DFT results

Within r²SCAN, TiP-type ZrAs is found to have a formation enthalpy of -1.3 eV per atom.
Within r²SCAN, YCo3Ga2 (P6/mmm) is found to have a Δa/a (%) per 1% ΔV/V of 0.33 and a percent change in lattice parameter c per 1% change in volume of 0.35.
monoclinic InF2 (indium fluoride) (C2/c) was studied in r2SCAN with spin–orbit coupling, where its intrinsic S at 900 K equals -329 uV/K.
Within r2SCAN with spin–orbit coupling, p-type conduction in cubic Sr2MgWO6 (strontium magnesium tungsten oxide) (Fm-3m) is found to have a max. power factor/τ (T = 300 K) of 32 ×10¹⁰ W/(m K² s), a max. power factor/τ (T = 600 K) of 64 ×10¹⁰ W/(m K² s) and a max. power factor/τ (T = 900 K) of 81 ×10¹⁰ W/(m K² s).
Within r2SCAN+rVV10, orthorhombic ordered Mg0.5Zn0.5Se (Pmn21) (at 600 K) is found to have a 50% thermal conductivity accumulation frequency of 42 cm-1 and a 90% thermal conductivity accumulation frequency of 95 cm-1.
BiCd2O2(AsO4) (Cmc21) was studied in r²SCAN, where its static dielectric constant equals 15.
Within HSE06 with spin–orbit coupling, Mg3Si9B36C (R3m) is found to have an intrinsic S at 900 K of -468 uV/K.
Within r²SCAN, triclinic Cu4 Ni1 S7 Si2 (P1) (at 300 K) is found to have a cubic force at classical thermal amplitudes (% of harmonic) of 20 and a four-phonon share of heat-carrying phonon scattering in per cent of 13.
Within r²SCAN, monoclinic Ba2BiNbO6 (barium bismuth niobium oxide) (C2/m) (remark: without LO-TO splitting) is found to have a highest Γ-point phonon frequency of 751 cm-1.
Within r2SCAN with spin–orbit coupling, p-type conduction in monoclinic Ag2 Ge1 Hg1 S2 Te2 (C2) (remark: The undoped crystal's own electrons and holes change the coefficient by 10 μV/K or more up to 10¹⁹ per cm³ at 600 K and up to 10²⁰ at 900 K, and the second set's often at heavier doping and lower temperature too. Those values, of which some even have their sign reversed, hang on the gap, and on giving electrons and holes the same relaxation time. r2SCAN usually makes a gap too narrow. HSE06 gives these bands a gap of 0.75 eV) is found to have a max. power factor/τ (T = 300 K) of 17 ×10¹⁰ W/(m K² s), a max. power factor/τ (T = 600 K) of 38 ×10¹⁰ W/(m K² s) and a max. power factor/τ (T = 900 K) of 52 ×10¹⁰ W/(m K² s).
Within HSE06 with spin–orbit coupling, LaSe2 (P21/c) is found to have an intrinsic S at 600 K of 206 uV/K and an intrinsic S at 900 K of 168 uV/K.
Within r²SCAN, cubic CaRh2O4 (calcium rhodium oxide) (Fd-3m) (at 300 K) is found to have a median mean free path Λ of thermal energy carriers of 91 nm, a median vg of heat-carrying phonons of 3.2 km s⁻¹ and a median lifetime of heat-carrying phonons of 23 ps.
Fe2Al4Si5O18 (Cccm) was studied in r2SCAN+U, where its computed lowest direct bandgap equals 3.45 eV.
Within r²SCAN, trigonal IrSn4 intermetallic (P3121) is found to have an rms vibrational amplitude of iridium along a single axis at T = 0 K of 0.030 Å and an rms vibrational amplitude of tin along a single axis at T = 0 K of 0.038 Å.
Within r2SCAN+rVV10 and r2SCAN, MgGeSb2 (I-42d) is found to have an αh of 0.078, an E_bind of the hole polaron of 2.2 meV and an effective LO phonon energy ħω_LO of 28 meV.
Within r2SCAN+U, monoclinic Ca2 Mn1 O6 Sb1 (P21/m) (at 600 K) is found to have a cubic force at classical thermal amplitudes (% of harmonic) of 21, a four-phonon share of heat-carrying phonon scattering in per cent of 22 and a Wigner coherence term as a percentage of total κL of 32.